DFT (r2SCAN) gives AlPt3Ti (space group C2/c, No. 15) a nearest neighbours (Pt–Al) of 2.59 Å and a nearest neighbours (Ti–Pt) of 2.61 Å. r²SCAN+rVV10 predicts that BrF2SnTl (space group P21/m, No. 11) has a nearest neighbours (Sn–F) of 2.03 Å, a nearest neighbours (Tl–F) of 2.70 Å and a nearest neighbours (Tl–Br) of 3.07 Å. r²SCAN+rVV10 gives KSe4TeTl (space group Cm, No. 8) a nearest neighbours (Se–Se) of 2.38 Å, a nearest neighbours (Te–Se) of 2.82 Å, a nearest neighbours (Tl–Se) of 3.28 Å and a nearest neighbours (K–Se) of 3.37 Å. DFT (r2SCAN) gives Cu5P (space group Cmmm, No. 65) a nearest neighbours (Cu–Cu) of 2.52 Å and a nearest neighbours (Cu–P) of 2.52 Å. r²SCAN+rVV10 gives AcAgBr5Tl (space group C2/c, No. 15) a nearest neighbours (Ag–Br) of 2.68 Å, a nearest neighbours (Ac–Br) of 3.00 Å and a nearest neighbours (Tl–Br) of 3.23 Å. r²SCAN+rVV10 predicts that Cl12Rb4RhSb (space group P4/mmm, No. 123) has a nearest neighbours (Rh–Cl) of 2.36 Å, a nearest neighbours (Sb–Cl) of 2.39 Å and a nearest neighbours (Rb–Cl) of 3.32 Å. r²SCAN+U gives Ca2IrMnO6 (space group C2/m, No. 12) a nearest neighbours (Mn–O) of 1.93 Å, a nearest neighbours (Ir–O) of 1.96 Å and a nearest neighbours (Ca–O) of 2.26 Å. DFT (r2SCAN) gives Fe5CuAl6 (space group Cmmm) a nearest neighbours (Fe–Al) of 2.58 Å and a nearest neighbours (Cu–Al) of 2.59 Å. DFT (r2SCAN) predicts that Al6Hf6N (space group Fd-3m, No. 227) has a nearest neighbours (Hf–N) of 2.29 Å and a nearest neighbours (Al–Al) of 2.65 Å. r²SCAN+rVV10 predicts that Fr6Po2O (space group P-3m1) has a nearest neighbours (Fr–O) of 2.92 Å and a nearest neighbours (Fr–Po) of 4.01 Å. r²SCAN+rVV10 predicts that PtRh3Te8 (space group C2/m, No. 12) has a nearest neighbours (Rh–Te) of 2.64 Å and a nearest neighbours (Pt–Te) of 2.69 Å. DFT (r2SCAN) gives BaMg2PtAu (space group I4mm) a nearest neighbours (Mg–Pt) of 2.69 Å, a nearest neighbours (Mg–Au) of 2.80 Å and a nearest neighbours (Ba–Pt) of 3.43 Å. r²SCAN+rVV10 gives C18H17N3S2 (space group P21) a nearest neighbours (H–N) of 1.02 Å, a nearest neighbours (C–H) of 1.08 Å, a nearest neighbours (C–N) of 1.30 Å, a nearest neighbours (C–C) of 1.39 Å and a nearest neighbours (C–S) of 1.66 Å. DFT (r2SCAN) predicts that Ir2Y (space group P63/mmc, No. 194) has a nearest neighbours (Ir–Ir) of 2.62 Å and a nearest neighbours (Y–Ir) of 3.10 Å. DFT (r2SCAN) predicts that Hf2P3Y (space group P-3m1, No. 164) has a nearest neighbours (Hf–P) of 2.62 Å and a nearest neighbours (Y–P) of 2.78 Å. DFT (r2SCAN) predicts that CoPdPt3 (space group C2/m, No. 12) has a nearest neighbours (Pt–Pt) of 2.66 Å, a nearest neighbours (Co–Pt) of 2.68 Å, a nearest neighbours (Co–Pd) of 2.70 Å and a nearest neighbours (Pd–Pt) of 2.70 Å.